Computed values

We ran DFT-PBEsol on Hf2PdSb3 in P-4m2 (r2SCAN structure) and found that its ρ₀λ product along a (constant mean free path approximation) is 14.9 ×10⁻¹⁶ Ω m², its (ρ₀λ)_c, constant mean free path is 48.4 ×10⁻¹⁶ Ω m² and its ρ×λ figure of merit (constant mean free path, from the isotropic average of the conductivity tensor) is 19.4 ×10⁻¹⁶ Ω m².
When one Bi atom on free-standing graphene with a four-atom vacancy (one C plus its three nearest neighbours removed) whose 6 rim atoms each carry one H is calculated with HSE06+rVV10 on r2SCAN+rVV10 geometries (remark: not checked against measurements), the energy barrier for passing through the monolayer from the landing site is 1.32 eV and the trans-sheet penetration energy barrier measured from the deepest adsorption or binding site is 1.38 eV.
We ran r2SCAN+rVV10 on a single Ru adatom on a coherently strained Zn bilayer on a substrate of Cu(111) (remark: this method missed its lab check on metal adatoms; probably depends on the cell's size; functionals disagree on its spin; the added element's arrangement is assumed; one such structure, met by chance) and found that its adsorption energy referenced to the free atom, for the incorporated or reconstructed state is -3.697 eV.
We ran r2SCAN-D4//ωB97X-D3(BJ) on gaseous SbCl3(OH2) (name: aquatrichloroantimony) (remark: not checked against measurements) and found that its vertical ionization energy is 9.99 eV, its adiabatic IP is 9.51 eV, its electron affinity at the fixed neutral geometry is 0.32 eV, its EA_ad (anion is a loosely bound fragment complex) is 1.98 eV and its vertical electron detachment energy of the weakly bound anionic fragment complex is 3.86 eV.
We ran HSE06 on r2SCAN geometries on an O atom (bonded to 1 In, 1 Ga and 2 Zn; 2.50 Å from the defect) at an O vacancy holding two H (charge 0; as two H on metals; the missing O was bonded to 2 In and 2 Ga; nearest metals Ga at 1.8 Å, In at 2.1 Å, Ga at 2.4 Å, In at 2.5 Å and In at 3.6 Å) in amorphous InGaZnO4 (cooled at 270 K/ps) (remark: such values missed their lab check; a learned potential made the glass; the sign means little, as η is near 1) and found that its ¹⁷O quadrupole coupling C_Q (eQV_zz/h) is 5.03 MHz.
When 3-hexyne adsorbed on amorphous SiO2 with 2.1 OSiMe3 and 2.1 OH per nm² (coverage 0.69 per nm², intact) is calculated with r2SCAN+rVV10 (remark: distant slab atoms move, so it may depend on the cell's size; one small patch, and a learned potential made the glass; the surface is metastable, as it has a lower form; at best metastable, as a reacted form is lower in r2SCAN+rVV10), the energy cost of deforming the surface to its adsorbed geometry is 0.11 eV, the E(adsorbate in adsorbed geometry) − E(relaxed free adsorbate) is 0.01 eV, the interaction energy (E_int) of the distorted fragments, adsorbate and surface is -0.79 eV and the non-local dispersion part of the adsorption energy is -0.58 eV.
When MoBr4 on the (321) surface of molybdenum is calculated with RPBE//rev-vdW-DF2 (remark: the same calculation in rev-vdW-DF2 missed its lab check on binding energies), the harmonic free energy of adsorption at 10 Pa and 200 °C is -2.92 eV, the harmonic free energy of adsorption at 10 Pa and 300 °C is -2.64 eV and the harmonic free energy of adsorption at 10 Pa and 400 °C is -2.35 eV.
We ran r2SCAN+rVV10 on the reaction Si-O + HF → Si-F + H-O of one molecule with one Si-O bond in amorphous Al2SiO5 (at one 1.64 Å bond picked as typical, with the attacked Si bonded to 4 O, and the leaving O to 1 Si and 1 Al at an angle of 129° to the bond) (remark: this method missed its lab check on reaction energies; a learned potential made the glass; the search is unsure in glasses with a metal; the molecule splits at another bond first) and found that its Gibbs free energy of reaction at 25 °C with each gas at 1 bar is 0.68 eV, its Gibbs free energy of reaction at 400 °C with each gas at 1 bar is 1.28 eV and its Gibbs free energy of reaction at 900 °C with each gas at 1 bar is 2.06 eV.
We ran harmonic transition-state theory on RPBE//rev-vdW-DF2 on the step Al(CH3CH(CH2)CH3)L* → AlL* + CH3CH(CH2)CH3* (L = N,N'-dimethylacetamidinate) on Al/Rh-terminated RhAl(110) (Me-amd: N,N'-dimethylacetamidinate) and found that its log10(kf/s⁻¹) at 200 °C is 9.8, its log10(kf/s⁻¹) at 300 °C is 10.6, its log10(kf/s⁻¹) at 400 °C is 11.1 and its log10 of the reverse rate coefficient in s⁻¹ per surface site at 300 °C, for unit coverages of the reacting species is 5.9.
We ran r2SCAN+rVV10 on the etch step (*Si)(*SiH)2SiH + CF3(g) → (*Si)(*SiH)2Si• + CHF3(g) (CF3• taking H) on Si(110):H (1 H per top Si) (lateral cell size: 1.25 nm²) and found that its ΔZPE‡ (relative to the adsorbed state) is -0.06 eV, its transition-state ZPVE relative to that of the separated reactants is -0.04 eV, its zero-point vibrational energy (ZPVE) correction to the pre-reaction adsorption energy is 0.02 eV and its zero-point correction ΔE_ZPE to the energy of reaction from isolated reactants to isolated products is 0.14 eV.
We ran transition-state theory on rev-vdW-DF2//r2SCAN+rVV10 on the reaction RuO4 → RuO3* + O* at a full inhibitor layer of butyl(dimethylamino)dimethylsilane (bound by SiMe2(nBu)(NMe2) → SiC8H20N* + ½ H2; 1.9 per nm²) on bare ruthenium(0001) (1.57 nm² slab cell, gas phase at 10 Pa) (remark: not checked against measurements; an unconfirmed saddle; the inhibitors move aside, over an unknown barrier; with estimated vibrations) and found that its common logarithm of the rate coefficient for the reverse process (per second) at 250 °C is 9.9 and its log10 of the fraction of impinging molecules that react at 250 °C is 0.0.
We ran RPBE-D3//r2SCAN+rVV10 on AlMe2Cl adsorbed on chlorinated monoclinic HfO2(-111), with 2.3 terminal Cl and 6.9 bridging Cl per nm² (adsorbed as the whole molecule, 0.76 per square nanometre) (remark: not checked against measurements; counts from the monomer, though the vapour can be largely dimers) and found that its Ead (negative values indicate attraction to the surface) is -0.66 eV.
When the solution-phase exchange [Si(H2SiO4)(OH)3]⁻ + H4SiO4 ⇄ [Si(H2SiO4)(H3SiO4)(OH)2]⁻ + H2O (solvent: water) (ligand, in any protonation state: silicate) is calculated with PBE0-D3(BJ)/SMD//B3LYP-D4 with 12 explicit outer waters (remark: not checked against measurements, and ωB97M-V/SMD's mean absolute error on binding constants is 1.8 log units), the logarithm of the equilibrium constant (log_10 K) at 25 °C is 3.7.
We ran rev-vdW-DF2 on an overlayer of Ti atoms on C49-TiSi2(021) (Si termination, a < c < b) (periodic surface cell of 1.36 square nanometres) (remark: not checked against measurements) and found that its mean formation energy per adsorbate at 0.7 per nm², against Ti(s) is -0.47 eV, its mean formation energy per adsorbate at 3.7 per nm², against Ti(s) is -0.28 eV and its mean formation energy per adsorbate at 18.4 per nm², against Ti(s) is -0.07 eV.
We ran PBEsol + Boltzmann transport with electron-phonon scattering on kotulskite (PdTe) (remark: the same calculation in r2SCAN missed its lab check; may not be converged) and found that its phonon-limited electrical resistivity along a at 295 K is 28.2 μΩ·cm, its ρph along the c axis at 295 K is 18.4 μΩ·cm, its phonon-limited resistivity 3/Tr(σ) at 295 K is 23.9 μΩ·cm and its EMFP at 295 K (ρλ product / phonon-limited resistivity) is 4.41 nm.
We ran r2SCAN-D4//ωB97X-D3(BJ) on the gas-phase addition MoO2Br2 + H2O → MoO(OH)2Br2 (remark: not checked against measurements) and found that its enthalpy barrier at 298 K with respect to the free reactants on the singlet potential energy surface is 56.0 kJ mol⁻¹.
When Cl on the O site (Cl_{O}) in m-ZrO2 (charge 0, spin 1/2, on the O site with 3 Zr at a mean 2.09 Å, about C1 symmetry, nucleus: Zr with 6 O at 2.10 to 2.27 Å and 1 Cl at 2.44 Å, with the most spin) is calculated with DD-PBE0 on HSE06 geometries (remark: hardly checked against measurements for such a metal; much of the isotropic part may be the PAW potential's error; the isotropic part is numerically unsure by about 3 MHz; the orbital term is left out, and may be large; the isotropic part lacks core polarization), the ⁹¹Zr Fermi contact term A_iso is 66.2 MHz.
When an adlayer of CN on Rh(211) (1.07 nm² cell) is calculated with optB88-vdW//rev-vdW-DF2, the mean formation energy per adsorbate at 9.4 per nm², referenced to CH4(g), NH3(g) and H2(g) is 2.24 eV, the mean formation energy per adsorbate at 10.3 per nm², referenced to CH4(g), NH3(g) and H2(g) is 2.33 eV and the mean formation energy per adsorbate at 11.2 per nm², referenced to CH4(g), NH3(g) and H2(g) is 2.52 eV.
We ran rev-vdW-DF2 on surface-bound CCCCC on silicon-terminated NiSi2(111) and found that its Bader charge on the adsorbate (net) is -2.43 e, its work function change upon adsorption at one adsorbate per 1.15 nm² is 0.42 eV and its highest unscaled harmonic adsorbate frequency ω_max is 1904 1/cm.
We ran LAK on r2SCAN geometries on an O atom (bonded to 3 Ga; 3.23 Å from the defect) at interstitial H (charge -1; as H on metal; nearest metals Ga at 1.6 Å, Zn at 1.8 Å, Ga at 2.9 Å, Ga at 3.2 Å and Zn at 3.2 Å) in amorphous ternary oxide containing gallium and zinc in a mole ratio of 2 to 1 (remark: such values missed their lab check; a learned potential made the glass; usually not the lowest form at this charge; includes a lasting rearrangement of the glass) and found that its ¹⁷O quadrupole coupling C_Q (eQV_zz/h) is 5.45 MHz.
When PbTaSe2 in P-6m2 (geometry optimized at the r²SCAN level) is calculated with PBEsol + Boltzmann transport with a constant mean free path (remark: the same calculation in r2SCAN missed its lab check; the lattice has imaginary phonons at 295 K in one or more functionals; so anisotropic that a polycrystal's value can lie far from the mean), the Hall carrier concentration nH at 295 K (from the magnitude of the mean RH) is 1.37 ×10²² cm⁻³ and the Hall mobility per nm of mean free path at 295 K is 2.33 cm²/Vs.
When the gas-phase dissociation ZnMe(OCH2CF3)⁻ → Zn(OCH2CF3)⁻ + CH3 is calculated with ωB97M-V//ωB97X-D3(BJ) (remark: not checked against measurements), the 0 K dissociation energy is 1.31 eV.
We ran DFT-PBEsol on off-center Cl on Al's site in Al3Ni in Pnma (the 8d Al site) (remark: not checked against measurements) and found that its formation energy relative to the most stable Cl site in the extreme Al-rich limit, where a native defect has zero formation energy is 1.20 eV, its formation energy relative to the most stable Cl site in the extreme Ni-rich limit, where a native defect has zero formation energy is 0.45 eV and its formation energy relative to the most stable Cl site, at the midpoint of the chemical potential range is 0.45 eV.
We ran optB88-vdW//r2SCAN+rVV10 on MoO2Br2 adsorbed on bare platinum(111) (1.07 nm² periodic slab model) (remark: not checked against measurements; its electronic state is in doubt; the adsorbed molecule has a nearly broken bond) and found that its molecular adsorption energy (negative if bound) is -1.58 eV.